DFT results

| crystal | space group | method | remark | transverse acoustic velocity v$_{T}$ in polycrystalline form [km/s] | elastic-constant Debye temperature T$_{D}$ [K] |
|---|---|---|---|---|---|
| As$_{4}$Cd$_{2}$GeSi | I-4 | SevenNet-0 (machine-learned potential) | - | 1.721 | 195.8 |
| AlHf$_{4}$N$_{12}$VZr$_{6}$ | C2 | SevenNet-0 (machine-learned potential) | - | 3.185 | 470.0 |
| magnesium zinc cadmium oxide (MgZnCd$_{4}$O$_{6}$) | Cm | SevenNet-0 (machine-learned potential) | - | 2.058 | 278.8 |
| Ta8Co3Ni | P422 | PET-OMat-S (machine-learned potential) | - | 2.136 | 286.5 |
| tantalum niobium phosphide (TaNbP$_{2}$) | Pc | PET-OMat-S (machine-learned potential) | - | 3.596 | 472.0 |
| iron nickel oxide (Fe$_{3}$NiO$_{4}$) | Pm-3m | PET-OMat-S (machine-learned potential) | - | 2.607 | 402.0 |
| K$_{2}$OS$_{3}$Y$_{2}$ | Pm | MACE-MPA-0 (machine-learned potential) | - | 2.872 | 327.3 |
| yttrium indium gallium nitride (YIn$_{2}$Ga$_{9}$N$_{12}$) | P1 | PET-OMat-S (machine-learned potential) | - | 3.625 | 511.6 |
| titanium vanadium carbide (Ti$_{2}$VC$_{3}$) | Immm | GFN1-xTB (tight binding) | - | 4.839 | 766.4 |
| MgZn3SSeTe2 | Pm | PET-OMat-S (machine-learned potential) | - | 2.171 | 242.2 |
| BaF$_{7}$HPbSr$_{2}$ | Pm | SevenNet-0 (machine-learned potential) | - | 2.168 | 275.0 |
| C$_{7}$Si | P-43m | GGA-PBEsol | - | 9.988 | 1721 |
| BiBr$_{2}$O$_{8}$Sb$_{3}$Y$_{2}$ | I4mm | MACE-MPA-0+D3(BJ) (machine-learned potential) | - | 2.670 | 349.7 |
| AgCd$_{3}$Ni$_{2}$PtSn$_{3}$ | Pm | MACE-MPA-0 (machine-learned potential) | - | 1.650 | 203.5 |
| Lu$_{4}$O$_{5}$S | C2 | GGA-PBEsol | - | 2.222 | 301.3 |
| scandium aluminum indium nitride (Sc$_{3}$AlIn$_{2}$N$_{6}$) | C2/m | PET-OMat-S (machine-learned potential) | - | 4.553 | 665.1 |
| manganese cobalt tin oxide (MnCoSn$_{2}$O$_{6}$) | R3 | PET-OMat-S (machine-learned potential) | not the ground state | 3.392 | 493.2 |
| hafnium zirconium nitride (Hf$_{3}$ZrN$_{4}$) | Pm-3m | SevenNet-l3i5 (machine-learned potential) | - | 3.160 | 461.4 |
| Ba2HfZrSO5 | Imma | SevenNet-0 (machine-learned potential) | - | 3.351 | 434.3 |
| magnesium zinc cadmium telluride (Mg$_{3}$ZnCd$_{2}$Te$_{6}$) | P31m | PET-OMat-S (machine-learned potential) | - | 1.729 | 177.7 |
| LaYSc2O6 | Pmn21 | SevenNet-0 (machine-learned potential) | - | 3.680 | 519.2 |
| lanthanum niobium chromium germanide (La$_{2}$NbCrGe$_{6}$) | P-3m1 | SevenNet-0 (machine-learned potential) | - | 2.203 | 270.3 |
| intermetallic MgInAl$_{10}$ | C2/m | MACE-MPA-0 (machine-learned potential) | - | 2.576 | 331.6 |
| scandium magnesium zinc oxide (Sc$_{4}$MgZnO$_{8}$) | F-43m | MACE-MPA-0 (machine-learned potential) | - | 4.272 | 616.0 |
| Ba3Sr | Fm-3m | GGA-PBEsol | - | 1.291 | 111.2 |
| As$_{2}$BiCs$_{3}$F$_{18}$ | P-3 | PET-MAD-S 1.6 (machine-learned potential) | - | 1.373 | 174.5 |
| CsMoO$_{8}$ScW | P3m1 | r²SCAN | - | 2.187 | 265.9 |
| cesium tin lead chloride (Cs$_{4}$SnPbCl$_{12}$) | P4/mmm | PET-OMAD-S (machine-learned potential) | - | 1.267 | 133.0 |
| yttrium scandium aluminum nitride (YSc$_{3}$Al$_{2}$N$_{6}$) | Pm | PET-MAD-S 1.6 (machine-learned potential) | - | 4.706 | 685.9 |
| HfZr3N4 | Pm-3m | r²SCAN | - | 4.258 | 616.3 |
| O$_{4}$SSe$_{3}$Th$_{4}$ | I4mm | SevenNet-0 (machine-learned potential) | - | 2.225 | 277.8 |
| intermetallic Al$_{3}$Cu | Pm-3m | GGA-PBEsol | - | 3.124 | 424.9 |